Simulation summary

ordered InP₀.₅Sb₀.₅ (space group C2), (100) slab, 10.9 Å film
functional: DFT-r2SCAN
electron affinity χ: 3.99 eV

rubidium magnesium zinc selenide (Rb₂MgZn₂Se₄) (space group C2/m), (010) slab, 8.0 Å film
functional: DFT-HSE06
electron affinity χ: 2.72 eV

magnesium oxide (MgO) (space group P6₃mc), (101̄0) slab, 11.3 Å film
functional: BEEF-vdW
electron affinity χ: 3.43 eV
measured: MgO (Fm-3m): electron affinity 1.2 eV

YWN3 (space group C2/m), (010) surface, 7.1 Å film
functional: r2SCAN+SOC
electron affinity χ: 3.57 eV

rubidium zirconium bromide (Rb₂ZrBr₆), (111)-oriented slab, about 12 Å thick (on the ordered crystal's own axes), with Tl for the outermost Rb
functional: DFT-PBEsol
electron affinity χ: 4.11 eV

ScSiTe3 (space group P-31m), sheet, 2 layers
functional: rev-vdW-DF2
electron affinity χ: 4.95 eV

manganese zinc nitride (MnZn₂N₃) (space group Cmc2₁), (100) slab, 4.7 Å film
functional: HSE03
remark: not the ground state; doubtful: this k-mesh is coarse for a metal
electron affinity χ: 3.98 eV

AgCd2AlO4 (space group I-42m), (100) surface, 7.6 Å film
functional: DFT-PBEsol
electron affinity χ: 6.21 eV

copper zirconium sulfide (Cu₄ZrS₄) (space group I4̄2m), (001) slab, 21.4 Å film
functional: MS0
electron affinity χ: 4.38 eV

silver aluminum telluride (AgAlTe₂) (space group Pmn2₁), (100) slab, 8.8 Å film
functional: DFT-r2SCAN
electron affinity χ: 3.86 eV

ordered Cd₀.₅Hg₀.₅S₀.₂₅Te₀.₇₅ (space group R3m), (112̄0) slab, 4.5 Å film
functional: DFT-r2SCAN
electron affinity χ: 3.68 eV

iridium phosphide (IrP₂) (space group P2₁/c), (010) slab, 5.8 Å film
functional: r2SCAN+D3(BJ)-ATM
electron affinity χ: 4.80 eV

ordered Cd₀.₆Zn₀.₄Te (space group Cm), (010) slab, 6.7 Å film
functional: DFT-PBEsol
electron affinity χ: 3.66 eV

Ca₂HN (space group Fd3̄m), (110) slab, 8.8 Å film
functional: HSE12s
electron affinity χ: 1.24 eV

SrSnTeO6 (space group P312), (11-20) surface, 5.3 Å film
functional: DFT-PBEsol
electron affinity χ: 4.34 eV

ordered Mg₀.₅Zn₀.₅O (space group I4₁/amd), (001) slab, 10.6 Å film
functional: HSEsol
electron affinity χ: 2.60 eV

Cd4HgSe5 (space group R3m), (11-20) surface, 4.3 Å film
functional: MGGAC
electron affinity χ: 3.70 eV

Sc2InAlN4 (space group P4mm), (110) surface, 6.7 Å film
functional: r2SCAN+D3(BJ)
electron affinity χ: 2.50 eV

PbTi2O5 (space group Pmmn), (100) surface, 3.7 Å film
functional: HSE12s
electron affinity χ: 2.32 eV

As₄Ga₄HgS (space group R3m), (112̄0) slab, 6.0 Å film
functional: AM05
electron affinity χ: 4.45 eV

ordered Ga₀.₅Al₀.₅P (space group C2/m), (100) slab, 19.3 Å film
functional: DFT-r2SCAN
electron affinity χ: 3.93 eV

Hf2S3Se (space group P21/m), sheet, 3 layers
functional: r2SCAN+rVV10
electron affinity χ: 5.14 eV

titanium mercury bromide (Ti₂HgBr₄) (space group C2/m), (010) slab, 8.6 Å film
functional: HISS
electron affinity χ: 3.57 eV

ordered Ba₀.₅Sr₀.₅ZnSn (space group P3̄m1), (112̄0) slab, 4.6 Å film
functional: r2SCAN+SOC
electron affinity χ: 2.74 eV